According to PBEsol, a neutral Fe-on-Ga antisite in Fe6IrGa [R-3m] (32-atom cell) has a density of states within about 0.4 eV of the Fermi level of 0.841 states/eV per atom, a spin polarisation near the Fermi level of -8.28 %, a net spin moment of the cell of 62.62 μB and a largest spin moment on one atom of 2.638 μB.

At the mBEEF level, tetragonal ScTi2Ru3 [P4/mmm] shows a density of states within about 0.4 eV of the Fermi level of 0.375 states/eV per atom.

At the LDA level, rhombohedral Mg4PtSi2 [R-3m] shows a density of states within about 0.4 eV of the Fermi level of 0.349 states/eV per atom.

At the PBEsol level, tetragonal SrCa2Ga2 [P4/mbm] shows a density of states within about 0.4 eV of the Fermi level of 0.815 states/eV per atom.

At the PBEsol level, MgLa2IrRh2Ga4 [I212121] shows a density of states within about 0.4 eV of the Fermi level of 0.690 states/eV per atom and an energy of mixing from MgLa2Ir3Ga4 and MgLa2Rh3Ga4 in the P-4m2 structure of 0.508 meV/atom.

At the LAK level, the neutral Ti vacancy (site 2 of 2) in tetragonal ordered Hf0.2Ti0.8C [I4/mmm] (50 atoms per supercell) (remark: doubtful: the cell's symmetry or starting geometry may have kept it from a lower structure) shows a density of states within about 0.4 eV of the Fermi level of 0.201 states/eV per atom.

According to HISS, rhombohedral ordered In0.2Ga0.8P0.2Sb0.8 [R3m] has a density of states within about 0.4 eV of the Fermi level of 0.030 states/eV per atom.

At the r2SCAN+D3(BJ)-ATM level, hexagonal Mg2IrAl3 [P6_3/mmc] shows a density of states within about 0.4 eV of the Fermi level of 0.371 states/eV per atom.

According to r2SCAN, hexagonal ordered InTa0.5Nb0.5N2 [P-6m2] has a density of states within about 0.4 eV of the Fermi level of 0.057 states/eV per atom.

According to r2SCAN+SOC, the neutral Sr vacancy in monoclinic SrAu6Ga2 [C2/m] (36 atoms per supercell) has a density of states within about 0.4 eV of the Fermi level of 0.334 states/eV per atom.

According to r2SCAN+rVV10+SOC, K incorporated on the Sr sublattice in tetragonal Sr2CoPdN [P4/mmm] (site fraction 1/12) has a density of states within about 0.4 eV of the Fermi level of 0.419 states/eV per atom.

At the optPBE-vdW level, orthorhombic Ta2MoN3 [Pmc2_1] shows a density of states within about 0.4 eV of the Fermi level of 0.427 states/eV per atom.

At the N12 level, As incorporated on the Si sublattice (6-fold site) in monoclinic Yb3Cu4Si4 [C2/m] (site fraction 1/12) shows a density of states within about 0.4 eV of the Fermi level of 0.464 states/eV per atom.

According to HSEsol, Hf2ZrNi [P4/mmm] has a density of states within about 0.4 eV of the Fermi level of 0.725 states/eV per atom.

According to PBEsol, Ni substituting for Pt (next to 2 Cu and 10 Pt) in Pt8Cu [I4/mmm] (4.17% Ni) has a density of states within about 0.4 eV of the Fermi level of 1.339 states/eV per atom, a spin polarisation near the Fermi level of -3.62 % and a largest spin moment on one atom of 0.514 μB.

According to r2SCAN, trigonal CoCuSnBi [P3m1] has a density of states within about 0.4 eV of the Fermi level of 0.596 states/eV per atom.